DFT results

crystal; space group; method; remark; result
Br6GaRb2Sc; R-3, #148; r²SCAN; doubtful; electron effective mass 1.14 m_e
CsLiI2; P4/nmm; r2SCAN+D4; -; formation energy -1.75 eV/atom